First-principles data

r²SCAN+rVV10 gives the reaction [C3H7O]* + MoO2Cl2 → Cl* + [C3H7O]MoO2Cl at a full inhibitor layer of isopropanol (bound by iPrOH + OH* → C3H7O* + H2O; 3.6 per nm²), less one molecule per cell, on a-Al2O3 with a surface OH coverage of 7.2 per nm² (slab cell with a surface area of 1.11 nm²) (remark: an unconfirmed saddle; one patch of a glass that a learned potential made; the slab has a lower form) a qB(reacting Al, TS) from Bader charge analysis of 2.57 e, a qB(reacting O, TS) from Bader charge analysis of -1.15 e, a qB(reacting Mo, TS) from Bader charge analysis of 2.56 e and a qB(reacting Cl, TS) from Bader charge analysis of -0.74 e.